{"formula": "orthorhombic In2CuLa", "sg": "No. 63", "case": "(100) face, 9.0 Å slab", "xc": "HISS", "calculated band gap [eV]": 0.0}
{"formula": "tetragonal InPd14Zr", "sg": "No. 123", "case": "neutral zirconium antisite on the palladium site (site 2 of 5), 32 atoms per supercell, pure elements as reference", "xc": "r²SCAN+D3(BJ)-ATM", "defect formation energy [eV]": -3.2}
{"formula": "tetragonal Pd9Ti2Mg", "sg": "No. 123", "case": "neutral magnesium antisite on the palladium site (site 4 of 4), 48 atoms per supercell, pure elements as reference", "xc": "r²SCAN+SOC", "remark": "doubtful: it includes the strain energy of another functional's geometry", "defect formation energy [eV]": -0.6}
{"formula": "LaCoNi", "sg": "P-6m2", "case": "neutral N interstitial, 24-atom cell", "xc": "HISS", "spin polarisation of the electronic states near the Fermi level [%]": -13.25, "total magnetic moment per cell [μB]": 16.16, "maximum atom-resolved spin moment [μB]": 1.895}
{"formula": "orthorhombic Al2ZnCu3", "sg": "No. 74", "case": "(001) face, 12.5 Å slab", "xc": "vdW-DF2", "remark": "doubtful: it includes the strain energy of another functional's geometry", "E_surf [J m-2]": 0.3}
{"formula": "tetragonal Al2Ru3Ta", "sg": "No. 123", "xc": "DFT-PBEsol", "atomic volume [Å^3/atom]": 14}
{"formula": "orthorhombic Cu7MgAu6", "sg": "No. 38", "xc": "DFT-HSE06", "calculated band gap [eV]": 0.0}
{"formula": "Y2AsSb", "case": "film, in (11-20) orientation,, thickness: approx. 8 Å, indexing: ordered cell", "xc": "DFT-HSE06", "ionization potential [eV]": 3.9}
{"formula": "orthorhombic Mo4TaTi", "sg": "No. 65", "case": "(010) face, 19.1 Å slab", "xc": "DFT-r2SCAN", "E_surf [J m-2]": 4.1}
{"formula": "tetragonal Mn5MoV4", "sg": "No. 123", "case": "(101) face, 11.2 Å slab", "xc": "HISS", "remark": "doubtful: it includes the strain energy of another functional's geometry", "E_surf [J m-2]": 4.0}
{"formula": "monoclinic Zn4Pt4La3", "sg": "No. 12", "case": "neutral lanthanum self-interstitial, 33 atoms per supercell, pure elements as reference", "xc": "DFT-HSE06", "remark": "doubtful: it includes the strain energy of another functional's geometry", "defect formation energy [eV]": 1.9}
{"formula": "Ba5RhAu2", "sg": "Pbam", "case": "(100) surface, 9.0 Å film", "xc": "DFT-PBEsol", "density of states within about 0.2 eV of the Fermi energy [states/eV per atom]": 0.814}